With r2SCAN meta-GGA, we obtain for Nb6WPd(100) surface (space group I4/mmm, No. 139) (film thickness 6.9 Å) a work function Φ of 4.4 eV.